First-principles data

Compound; Symmetry; System; Method; Remark; Theoretical bandgap energy [eV]
InCsBr3; P-1; (010)-oriented surface, slab thickness = 7.5 Å; HSE06; -; 3.8
NiRu4; Immm; (001)-oriented surface, slab thickness = 19.6 Å; HSE06; -; 0.0
ZrLaTe3; C2/m; (110)-oriented surface, slab thickness = 7.8 Å; N12; -; 0.0
Rb2TeBr4I2; I4/m; -; LDA; -; 1.5
HfMoSi4; P4/mmm; (101) surface, 12.0 Å film; mBEEF; -; 0.0
AlIn3N2As2; Cm; (010)-oriented surface, slab thickness = 9.1 Å; PBEsol; doubtful: the gap is so narrow that the bands may be crossed or inverted; 0.1
Sn2HfS6; C2/m; 2D slab, 2-layer stack; HSE06@PBE; -; 1.9
In4AuNi; P4/mmm; -; PBEsol+DMFT; -; 0.0